DFT results

H-covered GaP(001)-2×2, neutral Se atom on P's site, one H on each dimer, 1.18 nm² cell
functional: RPBE//r²SCAN+rVV10
remark: r2SCAN+rVV10 missed its lab check; includes a rearrangement of the surface
segregation energy from the ninth atomic layer to the top atomic layer (a covered site) (negative if favourable): -0.53 eV
segregation energy from the ninth atomic layer to the top atomic layer (a threefold site next to one anion) (negative if favourable): -1.11 eV

GaP(001)-(2×2), H-covered, neutral S atom on P's site, one H on each dimer, 1.18 nm² cell
functional: RPBE//r²SCAN+rVV10
remark: r2SCAN+rVV10 missed its lab check; includes a rearrangement of the surface
segregation energy from the ninth atomic layer to the top atomic layer (a covered site) (negative if favourable): -0.58 eV
segregation energy from the ninth atomic layer to the top atomic layer (a threefold site next to one anion) (negative if favourable): -0.88 eV
segregation energy from the ninth atomic layer to the third atomic layer (negative if favourable): -0.36 eV
segregation energy from the ninth atomic layer to the fifth atomic layer (negative if favourable): -0.18 eV

InP(001)-(2×2), H-covered, neutral O atom on P's site, one H on each dimer, 1.39 nm² cell
functional: RPBE//r²SCAN+rVV10
remark: r2SCAN+rVV10 missed its lab check; includes a rearrangement of the surface; the dopant has lost some of that site's bonds
segregation energy from the ninth atomic layer to the top atomic layer (a covered site) (negative if favourable): -0.82 eV